First-principles data

[N12-SX] orthorhombic La₂STe₂ (Cmc2₁), (010) facet, 8.8 Å thick: calculated smallest direct gap = 2.099 eV
[PBEsol] tetragonal Ca₂PdNi₃As₄ (P-4m2), point defect V_Ca⁰, 30-atom simulation cell: density of states within about 0.4 eV of the Fermi level = 0.593 states/eV per atom
[HSE06] rhombohedral ordered Na₀.₂₅Li₀.₇₅AuBr₂ (R-3m): mean electron effective mass = 0.41 electron masses
[LDA] rhombohedral MnNiSe₃ (R-3) (remark: not the ground state): density of states within about 0.4 eV of the Fermi level = 0.807 states/eV per atom, spin polarisation near the Fermi level = -25.26 %, largest spin moment on one atom = 2.345 μB
[PBEsol] tetragonal KGaPo₂ (I4/mcm): shear modulus (Hill average) = 11.10 GPa, Young's modulus (Hill average) = 27.95 GPa, elastic constant C11 = 30.81 GPa, elastic constant C12 = 13.73 GPa, elastic constant C13 = 9.11 GPa, elastic constant C33 = 50.74 GPa
[HISS] orthorhombic TiNb₂Ge₆ (C222), (001) facet, 20.3 Å thick (remark: doubtful: it includes the strain energy of another functional's geometry): surface energy = 2.26 J/m²
[PBEsol] Cd3Zn2SeTe4 (Imm2), (100) surface, 8.8 Å film: electron affinity = 3.81 eV
[r2SCAN+D3(BJ)] tetragonal Ti₃Te₂ (I4/mmm), 2D form, 2 ML: density of states within about 0.2 eV of the Fermi level = 0.750 states/eV per atom
[LDA] CaAu2Al (Pnma): density of states within about 0.4 eV of the Fermi level = 0.349 states/eV per atom
[PBEsol] Ta₂AlC MAX phase (P6₃/mmc), point defect Ir_Ta, substituted fraction x = 1/16: substitution energy = 2.16 eV
[r2SCAN] triclinic Sc₄Cr₂MnReC₂Si₄ (P1) (remark: doubtful): formation energy = -0.62 eV per atom
[r2SCAN+D3(BJ)-ATM] rhombohedral Ta₃C₂ (R-3m), point defect Sc_Ta (6-fold site), substituted fraction x = 1/21: substitution energy = -0.93 eV
[HSE06] L12 TiPt₃ (Pm-3m), point defect Fe_Ti, substituted fraction x = 1/8 (remark: doubtful): density of states within about 0.4 eV of the Fermi level = 0.270 states/eV per atom
[r2SCAN+D3(BJ)-ATM] tetragonal Zr₃Te (P4/mmm), (110) facet, 10.5 Å thick: work function = 3.75 eV
[revPBE0] tetragonal ZnAt₂ (I-42d): calculated widest gap near the Fermi level = 3.678 eV, calculated gap between filled and empty levels = 3.678 eV
[PBE0] orthorhombic Ba₃SnS₄ (Pmm2): calculated widest gap near the Fermi level = 1.967 eV, calculated gap between filled and empty levels = 1.967 eV
[HSE06] tetragonal La₂Pd₂In (P4/mbm), point defect Pd_In⁰, 30-atom simulation cell: density of states within about 0.4 eV of the Fermi level = 0.504 states/eV per atom
[HSE06] orthorhombic CdHg₂STe₂ (Imm2), (100) facet, 6.7 Å thick: electron affinity = 4.20 eV
[r2SCAN] rutile-type CaCl₂, point defect Y_Ca, substituted fraction x = 1/8: net spin moment of the cell = 1 μB, largest spin moment on one atom = 0.486 μB
[MACE-MPA-0 (machine-learned potential)] orthorhombic PtCu₅Zn₆ (Immm), (001) facet, 11.5 Å thick: surface energy = 1.20 J/m²
[HSE06] LaPtPdIn (P-6m2), Ag substituting for Pt, 1 in 8: substitution energy = 1.36 eV
[GAM] orthorhombic AuCu₃In (Imma), (100) facet, 8.2 Å thick (remark: doubtful: it includes the strain energy of another functional's geometry): surface energy = 1.03 J/m²
[PBEsol] rhombohedral Ti₂In₂N (R-3m), (11-20) facet, 7.8 Å thick: work function = 3.70 eV
[PBEsol] tetragonal Sr₄Pd₄Au₄As₄BiSb₃ (I4mm): density of states within about 0.4 eV of the Fermi level = 0.402 states/eV per atom, energy of mixing from SrPdAuAsSb and SrPdAuAsBi in the P4/nmm structure = -2.327 meV/atom
[r2SCAN+D3(BJ)-ATM] CrB-type ScSi (Cmcm), (100) facet, 5.9 Å thick: surface energy = 2.15 J/m²
[PBEsol] Ba5AuAg4 (P4/mmm), (110) surface, 5.6 Å film: work function = 2.21 eV
[PET-MAD-S 1.6 (machine-learned potential)] ZrTiPt2Si2 (R3m): volume = 17.9 Å³ per atom
[MACE-MPA-0 (machine-learned potential)] Cd5B3O9Cl (Cm), neutral O vacancy (site 2 of 5), 36-atom cell, from the pure elements: formation energy = 4.58 eV
[PBEsol] hexagonal InGaAlN₃ (P6₃mc), point defect In_Al⁰, 48-atom simulation cell, with respect to the elemental phases: formation energy = 2.87 eV
[HSE06] trigonal MnPbTeO₆ (P312), (11-20) facet, 5.1 Å thick (remark: not the ground state): net magnetic moment = 0.33 μB per atom
[r2SCAN] monoclinic ordered CuIn₀.₅Ga₀.₅SeTe (C2), (100) facet, 14.7 Å thick: surface energy = 0.63 J/m²
[HSE06] orthorhombic Y₅Co₂Si (Fmmm), point defect Ca_Y (5-fold site), substituted fraction x = 1/20 (remark: doubtful: it relaxed to a cell whose proportions differ from the given one's by over 8%): substitution energy = 0.32 eV